HSE06 ΔSCF on r²SCAN+rVV10 geometries run on fluorine-terminated (101) surface of α-cristobalite SiO2 with 4.9 F atoms/nm², Cl atom (bonded to Al; one of 3 alike) of intact adsorbed AlCl3, surface coverage 0.61 nm⁻² (remark: not checked against measurements) finished: Cl 2p3/2 BE shift (reference: Cl attached to Al in AlCl3 vapor) = -1.29 eV
RPBE ΔSCF on r²SCAN+rVV10 geometries run on Ru(0001), with a quarter layer of O in hcp hollows (2×2), Cl atom (bonded to Si; one of 3 alike) of intact adsorbed SiCl4, coverage 0.99 per nm² (remark: not checked against measurements; at best metastable, as a reacted form is lower) finished: Cl 2p3/2 binding energy shift relative to Cl bonded to Si in gas-phase SiCl4 (work function of the adsorbate-free surface added) = -1.22 eV